Computed values

Compound; Space group; System; Functional; Remark; Computed Eg^dir [eV]; measured
InAlS₃; Cm; -1% uniaxial strain parallel to [010]; DFT (LDA); -; 1.748; -
3C-silicon carbide; -; -; DFT (LDA); -; 4.496; smallest direct gap = 6.0 eV (cubic, 300 K)
K₂NiCl₄; P4/mmm; -; hybrid DFT (HSE06); -; 3.487; -
ordered Sr₀.₂₅Ca₀.₇₅O; R3̄m; -; DFT (LDA); -; 3.581; -
WCrO₆; Cmm2; shear strain of +3.6% between the [010] and [001] directions; DFT (PBEsol); -; 0.863; -
Y2O2Se; I4/mmm; at 6 GPa; GW (G0W0 from PBE); -; 3.835; -
Cd₅HgS₃Te₃; P3m1; +2% (112̄0) biaxial strain; hybrid DFT (HSE06); doubtful: the step to a band edge, which was taken from another method's bands, may not hold here; 0.242; -
LiGaHf₂O₆; Pmm2; using the LiInHf₂O₆ cell parameters; DFT (PBEsol); -; 1.691; -